Computed values

* YAG (Y3Al5O12) (Ia-3d, No. 230), interstitial Cr (Cr_i): DD-RSH-CAM (remark: a lower state may be missing; a further charge may be stable; this method missed its lab check) lowest stable charge state 0.00 e
* InAlP2 (P-4m2), interstitial Ni: r2SCAN with HSE06 band edges (remark: a lower state may be missing; a further charge may be stable) lowest stable charge state 0.00 e
* ZrSiO4 (I4_1/amd, No. 141), Mo substituting for Zr (Mo_Zr): DD-RSH-CAM (remark: the carriers may be the host's own; a charge may not be stable) lowest stable charge state -2 e